First-principles data

Q: What does PBEsol give for Ni4Pd4Rh [I4/mmm]?
A: The computed band gap is 0.00 eV.

Q: What does HSE06 give for a (001) slab of Mo8W2Nb [C2/m] (film thickness 11.9 Å)?
A: The computed band gap is 0.00 eV.

Task: estimate the vdW-DF2 result for CrMoTa2N4 [P-6m2].
Answer: computed band gap 0.00 eV

Task: estimate the LDA result for Mg6S4TeSe [P1].
Answer: computed band gap 2.40 eV

Q: What does HSE12 give for a sheet of ScGe2Sb3Te8 [Cm] (1 layer)?
A: The computed band gap is 0.30 eV.

Q: What does r²SCAN give for a (001) slab of AlAuS2 [C2/c] (film thickness 8.8 Å)?
A: The computed band gap is 2.33 eV.

Task: estimate the rev-vdW-DF2 result for a (001) slab of pyrite lithium superoxide (film thickness 12.0 Å).
Answer: computed band gap 0.00 eV

Q: What does HSE06 give for a (001)-oriented slab of Pd4Cr (slab thickness of about 8 Å) (remark: not the ground state)?
A: The computed band gap is 0.00 eV.

Q: What does r²SCAN give for the (100) surface of Ga3Al2P4Sb [Imm2] (7.9 Å film)?
A: The computed band gap is 0.85 eV.

Q: What does r²SCAN give for GaBiO3 [R-3]?
A: The computed band gap is 3.57 eV.

Task: estimate the HSEsol result for TlHgYMg [Imm2].
Answer: computed band gap 0.00 eV

Q: What does vdW-DF3-opt2 give for NaAgGaAlO4 [I-4]?
A: The computed band gap is 1.14 eV.

Q: What does HSE06 give for a (110) slab of InPdPtY [F-43m] (film thickness 7.1 Å)?
A: The computed band gap is 0.00 eV.

Task: estimate the HSE06 result for Sc3Zn2Ga [P-3m1].
Answer: computed band gap 0.00 eV

Task: estimate the HSE06@PBE result for chalcopyrite lithium aluminum ditelluride.
Answer: computed band gap 2.98 eV

Q: What does WC give for a (101) slab of AlTa2 [I4/mcm] (film thickness 17.8 Å)?
A: The computed band gap is 0.00 eV.
In experiments on bulk AlTa2 (P42/mnm), the band gap is 0 eV (metallic, no gap).

Task: estimate the PBEsol result for MoWSi2Ge2 [Cmmm].
Answer: computed band gap 0.00 eV

Task: estimate the HSE03 result for a (11-20) slab of Al6CuNiPt2 [P3m1] (film thickness 8.3 Å).
Answer: computed band gap 0.00 eV

Q: What does PBEsol+DMFT give for a (10-10) slab of Mo2Nb [P-3m1] (film thickness 3.9 Å)?
A: The computed band gap is 0.00 eV.

Q: What does HSE06 give for YSc2Al6 [P6/mmm]?
A: The computed band gap is 0.00 eV.

Task: estimate the PBEsol result for a (100) slab of HgAg2SiSe4 [I-42m] (film thickness 11.7 Å).
Answer: computed band gap 0.93 eV

Q: What does HSE06 give for IrRuMnGe [F-43m]?
A: The computed band gap is 0.00 eV.

Task: estimate the r2SCAN+SOC result for Zr2N [I4_1/amd].
Answer: computed band gap 0.00 eV

Task: estimate the HSE06 result for a (001)-oriented slab of InZn3 (ca. 8 Å thick, outermost indium exchanged for aluminum).
Answer: computed band gap 0.00 eV

Q: What does TASK give for the (100) surface of Ca2MgSbBi [Cmc21] (9.4 Å film)?
A: The computed band gap is 1.65 eV.

Q: What does HSE12s give for Ga3Al3As2Sb4 [C222]?
A: The computed band gap is 0.00 eV.

Task: estimate the HSE06 result for Al2Pd4TiHf [P-6m2].
Answer: computed band gap 0.00 eV

Task: estimate the HISS result for TlPS3 [Immm].
Answer: computed band gap 3.32 eV

Q: What does PBEsol+DMFT give for a (001) slab of Pt2Co [I4_1/amd] (film thickness 17.2 Å)?
A: The computed band gap is 0.00 eV.

Task: estimate the LDA result for a (110)-oriented slab of AlPt (slab thickness of about 9 Å).
Answer: computed band gap 0.00 eV

Q: What does HSE06 give for Pt2CoCr [P4/mmm]?
A: The computed band gap is 0.00 eV.

Task: estimate the v2-sregTM result for the (100) surface of YbCu2Si2 [I4/mmm] (3.9 Å film) (remark: 4f levels left out).
Answer: computed band gap 0.00 eV
When bulk YbCu2Si2 (ThCr2Si2 type, I4/mmm) is measured, the band gap is 0 eV (a metal, no gap).